First-principles data

tetragonal V5Ir4Pt (P4/mmm, #123)
functional: SevenNet-l3i5 (machine-learned potential)
elastic modulus C44: 138.0 GPa
Poisson's ratio νH in the Hill approximation: 0.336
isotropic aggregate VP: 5.248 km/s
polycrystalline shear wave velocity: 2.606 km/s
θD from elastic constants: 360.8 K

rhombohedral Zn8Se4Te3S (R3m, #160)
functional: SevenNet-0+D3(BJ) (machine-learned potential)
elastic modulus C44: 13.79 GPa
ω_max(Γ) of the simulation cell: 235.5 cm^-1
alloy formation enthalpy from the R3m parent compounds Zn2SeTe and Zn2SeS: 13.02 meV atom⁻¹
Poisson's ratio νH in the Hill approximation: 0.378
isotropic aggregate VP: 3.873 km/s
polycrystalline shear wave velocity: 1.714 km/s